First-principles data

MS-PBEl predicts that Nb3Ir5 [Amm2] has a formation energy of -0.56 eV/atom.
r2SCAN+D3(BJ) gives BaPtZn [P63/mmc] (+1% uniaxial strain along [11-20]) a cell volume per atom of 25.6 Å³ per atom.
BLYP gives Y2NO [C2/m] a density of states N(E) averaged over approximately EF ± 0.4 eV of 0.273 states/eV per atom.
HISS gives AgCuF6 [#148] a C33 of 97.67 GPa, a C44 of 56.85 GPa, a maximum spin magnetic moment on a single atom of 1.328 μ_B, a Hill-averaged Poisson ratio of 0.093, a vL (polycrystal) of 4.084 km/s and a vt (polycrystal) of 2.736 km/s.
TPSS predicts that Rh2CdSn3 [#69] (remark: doubtful: it includes the strain energy of another functional's geometry) has a formation energy of -0.19 eV/atom.
HSE06+D3(BJ) gives CuAg7S4 [Cm] a cell volume per atom of 18.0 Å³ per atom.
HSE06+D3 gives HfTeS4 [#12] a cell volume per atom of 23.9 Å³ per atom.
HISS gives HfTa2Nb2 [#2] a theoretical band gap Eg of 0.00 eV.
DD-r2SCANH gives indium oxide (In2O3) [#148] a theoretical band gap Eg of 3.71 eV. When In2O3 (cubic, Ia-3) is measured, the band gap is 2.8 eV (direct).
GLLB-SC gives KBa2O6I [Fm-3m] a theoretical minimum direct energy gap of 5.901 eV.
r2SCAN+rVV10 predicts that Zr3S4Te2 [#164] (+0.5% isotropic strain within the (0001) plane) has a density of states N(E) averaged over approximately EF ± 0.2 eV of 0.196 states/eV per atom, a total energy per atom referenced to zero strain of 0.557 meV/atom and a direction-averaged in-plane stress σip (positive for tension) of 0.648 GPa.
GGA-PBEsol gives TlRbSe [#216] a theoretical band gap Eg of 1.17 eV.
LDA (VWN) gives Tl2Pb2S3 [#12] (remark: doubtful: the gap is so narrow that the bands may be inverted) a hole eff. mass (directional harmonic avg.) of 0.189 m_e.
HSE predicts that Cs3RbPd2Te4 [#5] has a theoretical band gap Eg of 1.27 eV.
MACE-MPA-0 (machine-learned potential) predicts that BaLaAg2Sn2 [#164] has a C44 of 21.28 GPa, a Hill-averaged Poisson ratio of 0.247, a vL (polycrystal) of 3.154 km/s, a vt (polycrystal) of 1.827 km/s and a ΘD (elastic) of 195.1 K.
r²SCAN gives Ba2LaNbO6 [#12] an a of 10.53 Å, a cell length b of 6.092 Å, a length of lattice vector c of 6.171 Å, a ρ of 6.180 g cm⁻³, a mean nearest-neighbour distance of 2.181 Å and a β angle of the conventional unit cell of 125.1 deg.
r2SCAN+D3(BJ) gives TiPt2Se3Te3 [#156] (remark: without LO-TO splitting) a highest phonon wavenumber at q = 0 (without LO–TO splitting) of 280 cm⁻¹.
PET-OMAD-S (machine-learned potential) gives TlSe-type KInS2 (remark: without LO-TO splitting) a highest phonon wavenumber at q = 0 (without LO–TO splitting) of 333 cm⁻¹.
SCAN gives AlIn5P6 [P-31m] (remark: doubtful: it includes the strain energy of another functional's geometry) a formation energy of -0.04 eV/atom.
r²SCAN predicts that ScY2AlN4 [I-4] has a hole eff. mass (directional harmonic avg.) of 1.362 m_e.
HSE predicts that LaNi2Ag3 [#191] has a formation energy of -0.07 eV/atom.
rev-vdW-DF2 predicts that CdPb3Se2STe [#8] has a formation energy of -0.45 eV/atom.
HSE gives In2NSb [#160] a formation energy of 0.22 eV/atom.
PBEsol+DMFT gives Y2Zr4Pt5Rh [#139] a maximum long-time d-shell magnetic moment in the paramagnetic phase of 0.072 μ_B, a largest unscreened (instantaneous) d-shell local moment of 1.232 μ_B and an effective mass enhancement of 1.012.